Simulation summary

formula, theory, remark, 0 K thermochemical threshold energy [eV]
the gas-phase dissociative ionization e⁻ + Nb(O)HEt2 → Nb(O)Et2⁺ + H + 2 e⁻, r2SCAN-D4//ωB97X-D3(BJ), not checked against measurements, 9.33
gas-phase dissociative ionization e⁻ + Sc(NEtMe)2(OH) → Sc(NEtMe)2 + OH⁺ + 2 e⁻, B2GP-PLYP-D3(BJ)//ωB97X-D3(BJ), not checked against measurements, 18.50